We ran r2SCAN on BeAl2SiN4 (No. 7) and found that its calculated band gap is 5.75 eV.

When Cs6OCl4 (No. 167) is calculated with HSE06, the calculated band gap is 3.24 eV.

When RbDy2CuSe4 (Cmcm) is calculated with HSE06 (remark: 4f levels left out), the calculated band gap is 1.73 eV.

We ran HSE06 on irarsite (IrAsS) (P213) and found that its calculated band gap is 2.46 eV.